Calculated properties

## film of orthorhombic SrZrO3 (010) on cubic Ir (100)
r²SCAN+rVV10 results
remark: it rests on a soft mode; an idealized interface; this method failed its lab check
inverse interface capacitance with relaxed ions: 0.5 m²/F
added equivalent oxide thickness with relaxed ions: 0.2 Å

## interface between Ru (0001) and ZnTiO3 (0001)
r²SCAN+rVV10 results
remark: this method failed a lab check: a work of adhesion's change between two substrates
work of separation: 1.40 J/m²
work of adhesion (at most twice the metal's surface energy): 1.40 J/m²
contact angle: 125 degrees

## film of hexagonal Cr2AlC (0001) on tetragonal NdSF (001)
r²SCAN+rVV10 results
shortest distance across: 2.28 Å
interface dipole: 0.04 eV

## crystalline Au3Ru/a-Al2O3 gate stack, with 2 interfacial O atoms per nm²
r²SCAN with HSE06 band edges results
remark: a learned potential made the glass; doubtful
hole barrier: 2.847 eV

## Pd2Si–BAs (001) interface
DFT-r2SCAN results
interface energy: 0.82 J/m²

## SrGe0.75Ti0.25O3–AgNbO3 heterointerface, coherently strained to (001)-oriented SrGe0.75Ti0.25O3
a dielectric-dependent hybrid with spin–orbit coupling results
remark: this method failed a lab check: barrier for electrons
electron barrier from the first layer into the second: -1.499 eV

## I-42d AgAlSe2(110) on P-3m1 CaCd2As2(10-11)
r²SCAN+rVV10 results
work of separation: 0.54 J/m²
shortest distance across: 2.54 Å
interface dipole: 1.34 eV

## film of cubic FeNi3 (111) on rhombohedral GeSb2Te4 (0001)
r²SCAN+rVV10 results
remark: this method failed a lab check: work of separation
work of separation: 1.47 J/m²